Within r2SCAN, Y3Ge2 (space group P4/mbm) is found to have a mean interband ε2 from 800 to 2500 nm of 21.

ZrTiRu (space group Cmcm) was studied in r2SCAN, where its mean interband ε2 from 800 to 2500 nm equals 37.

Zr6MnTe2 (space group P-62m) was studied in r2SCAN, where its mean interband ε2 from 800 to 2500 nm equals 40.

Mg2Rh5SnB2 (space group P4/mbm) was studied in r2SCAN, where its mean interband ε2 from 800 to 2500 nm equals 34.